With HISS, we obtain for Sn on Hf's site in monoclinic HfO2 [P21/c] (net spin 1 μB at charge -1 and 0 μB at charge -2) (remark: one charge is never the lowest (negative U); such values missed their lab check) a Franck–Condon relaxation energy in charge state -1 after a vertical transition from charge state -2 of 1.29 eV, a Huang–Rhys S of the final charge state -1 after a vertical transition at the geometry of charge state -2 of 25, an effective phonon energy at charge -1, -1/-2 configuration coordinate of 46 meV, a Franck–Condon relaxation energy in charge state -2 after a vertical transition from charge state -1 of 1.24 eV, a Huang–Rhys S of the final charge state -2 after a vertical transition at the geometry of charge state -1 of 25 and an effective phonon energy at charge -2, -1/-2 configuration coordinate of 43 meV.